DFT results

amorphous InGaZnO4 (cooled at 270 K/ps), In atom (bonded to 5 O at 2.07 to 2.20 Å), defect-free, quenched sample 6 by DFT-r2SCAN (remark: such values missed their lab check, which had only other elements; a learned potential made the glass) -> ¹¹⁵In quadrupolar coupling constant C_Q 354 MHz, EFG asymmetry parameter η 0.13